Simulation summary

r2SCAN gives monoclinic Ca2CdTeO6 (space group #14) an average Ca vibrational frequency ω_av of 213 cm⁻¹, an average Cd vibrational frequency ω_av of 135 cm⁻¹, an average Te vibrational frequency ω_av of 259 cm⁻¹ and an average O vibrational frequency ω_av of 422 cm⁻¹.
r2SCAN+rVV10 gives orthorhombic Sr3CaTe4 (space group #65) an rms displacement of Te along the a axis at 298 K of 0.104 angstrom, a root-mean-square displacement of tellurium atoms along b at 298 K of 0.104 angstrom and a root mean square atomic displacement (Te, ∥ c, 298 K) of 0.104 angstrom.
r2SCAN+rVV10 predicts that YInSeS (space group P-6m2) has a mean on-site force constant Φ_ii of Y of 129 N/m, a mean on-site force constant Φ_ii of In of 19 N/m, a mean on-site force constant Φ_ii of Se of 85 N/m and a mean on-site force constant Φ_ii of S of 81 N/m.
r2SCAN gives rock-salt YAs a resistivity ρ at 300 K of 38.0 micro-ohm cm.